{"formula": "ordered W0.5Mo4.5Ge3", "sg": "C2", "case": "Mo-site vanadium (6-fold site), 1 in 18", "xc": "r2SCAN", "density of states N(E) averaged over approximately EF ± 0.4 eV [states/eV per atom]": 0.617}
{"formula": "F9 Pd1 Pt2", "sg": "P321", "case": "neutral vacancy on the Pt sublattice, 36-atom cell", "xc": "r2SCAN", "remark": "doubtful: a missing or small moment may come from starting with too little spin, or none", "density of states N(E) averaged over approximately EF ± 0.4 eV [states/eV per atom]": 0.488}
{"formula": "Ba2YZrO6", "sg": "C2/m", "case": "S substituting for O (5-fold site), 1 in 18", "xc": "PBEsol", "density of states N(E) averaged over approximately EF ± 0.4 eV [states/eV per atom]": 0.836}
{"formula": "Ti6AlInO2", "sg": "Amm2", "xc": "SCAN+rVV10", "density of states N(E) averaged over approximately EF ± 0.4 eV [states/eV per atom]": 0.608}